Computed values

crystal; space group; theory; shear modulus μ [GPa]; Young's modulus of elasticity [GPa]
PbSb2O6-type strontium metaantimonate; -; r²SCAN+rVV10; 52; 133
orthorhombic TiNbFe₂CoSi; Cmc2₁; DFT (r2SCAN); 104; 261
Li2HgSiO4; I-42m; DFT (r2SCAN); 43; 112
trigonal PbGeTeO₆; P312; r²SCAN+rVV10; 54; 142
TiMoGa6; Cmcm; DFT (r2SCAN); 56; 144
orthorhombic Ni₄ZnB₄; Immm; DFT (r2SCAN); 101; 264
Y4Mg3Si2; P2/m; DFT (r2SCAN); 35; 85
cubic MoPd₂₅Sn₆; Pm3̄m; DFT (r2SCAN); 61; 163
tetragonal Mn₂FeRh₄Sb; I4₁/amd; DFT (r2SCAN); 86; 223
tetragonal Na₂Ni₂N; P4/mmm; DFT (r2SCAN); 37; 99
tetragonal Cu₄Te₂BrCl; I4̄2m; DFT (r2SCAN); 14; 40
monoclinic cobalt(II) pyrovanadate (Co₂V₂O₇); P2₁/c; DFT (r2SCAN); 52; 135
monoclinic LiBiO₂(OH)₂; P2₁/c; r²SCAN+D4; 40; 100
Pt2Ge; I4/mmm; DFT (r2SCAN); 56; 154
orthorhombic SrAu₂SnS₄; C222₁; DFT (r2SCAN); 10; 27
Lu2MnCo5B2; P4/mbm; DFT (r2SCAN); 105; 257